Computed values

wurtzite zinc(II) oxide, pair made of an indium substitutional on zinc and a sodium substitutional on zinc, lowest-energy structure taken separately for each charge | DD-r²SCAN (remark: not checked against measurements) | lowest principal elastic dipole moment at charge 0 (positive sign: defect expands the lattice) 8.9 eV | second-largest principal component of the elastic dipole tensor for charge state 0 (positive if the defect expands the lattice) 12.2 eV | P_1 in the 0 charge state (elastic dipole principal values ordered P_1 ≥ P_2 ≥ P_3, positive for dilatation of the crystal) 12.4 eV